First-principles data

Sc₃Fe₂Si₃ [Cmcm, orthorhombic], (130) surface, without spin polarization; DFT (r2SCAN); WF: 3.9 eV
Ni2PtSi4 [C2/m], (101) surface, no spin; DFT (r2SCAN); WF: 4.8 eV